First-principles data

With B2GP-PLYP-D3(BJ)//ωB97X-D3(BJ), we obtain for the fragmentation of an isolated (SiF$_3$)$_2$O molecule into SiF$_3$O⁻ and SiF$_3$ upon electron attachment (parent molecule: hexafluorodisiloxane) (remark: not checked against measurements) a 0 K thermochemical limit for the reaction of 2.00 eV.
Calculations on the gas-phase dissociation CuCp(OH2)⁺ (rearranged) → CuCp + H2O⁺ with ωB97M-V//ωB97X-D3(BJ) (remark: not checked against measurements) yield an energy of dissociation at 0 K of 6.48 eV.
With RPBE//rev-vdW-DF2, we obtain for the reaction Ru(C2H5)(CO)* → Ru(CO)* + C2H5* on Ru(10-15) an activation energy from the adsorbed reactant of 0.31 eV.
With HSE06, we obtain for interstitial H near the SiO$_2$/Si$_{0.5}$Ge$_{0.5}$(001) interface, with Si$_{0.5}$Ge$_{0.5}$ strained to match Si (2.1 Å inside the Si$_{0.5}$Ge$_{0.5}$ from interface no. 1, bonded to 2 Si for the +1 charge state, to 1 Si for the -1 charge state) (remark: one site in one model) a net spin magnetic moment in charge state 0 of 1 Bohr magnetons, a closest-neighbor bond length of the H atom, to Si, charge state 0 of 1.488 Å, an atomic charge of H in the intrinsic atomic orbital basis, charge state 0 of -0.14 e and a maximum Hirshfeld spin moment on a single atom (Si), charge state 0 of 0.51 Bohr magnetons.
With r2SCAN on r2SCAN+rVV10 geometries, we obtain for a C atom (in a molecule with no bond to the surface; bonded to 3 H and C; C-C 1.52 Å) of intact adsorbed (2,4-dimethylpentadienyl)(ethylcyclopentadienyl)ruthenium on a-SiO$_2$ with OH coverage of 4.1 nm⁻² (at a coverage of 0.69/nm²) (remark: one small patch, and a learned potential made the glass; the surface is metastable, as it has a lower form) a Q$_{Bader}$ of C (ground state) of -0.01 e, a C Bader charge (core-hole state, incl. hole charge) of -1.10 e and an adsorbate's uptake of Bader electrons in response to core ionisation (overstates the charge transfer) of 0.04.
With transition-state theory on r2SCAN+rVV10, we obtain for a lone Ru adatom on the Ni-alloyed Mo(110) surface, with Ni in 25% of top-layer sites (remark: not checked against measurements; the program warned about an electronic state; the added element's arrangement is assumed) a Γ$_{hop}$ per path in the easiest direction at 25 °C of 0.081 s⁻¹, a Γ$_{hop}$ per path in the easiest direction at 100 °C of 41 s⁻¹, a Γ$_{hop}$ per path in the easiest direction at 250 °C of 49000 s⁻¹ and a Γ$_{hop}$ per path in the easiest direction at 400 °C of 2.5e+06 s⁻¹.
Calculations on 3-hexyne adsorbed on H-terminated Si(100)-(2×1), one H per surface dimer atom (1.18 nm² supercell, gas pressure 10 Pa) with transition-state theory on r2SCAN+rVV10 (remark: not checked against measurements) yield a log10 of the equilibrium fractional coverage of the molecular (non-dissociated) precursor state at 250 °C, ignoring its reactions of -9.4.
With r2SCAN-D4//ωB97X-D3(BJ), we obtain for the gas-phase oxidative addition Ir(C2H4)Cp + H2 → IrH2(C2H4)Cp (remark: the same calculation in ωB97M-V missed its lab check on transition metals' reaction enthalpies) a 298 K reaction enthalpy of -186.1 kJ/mol.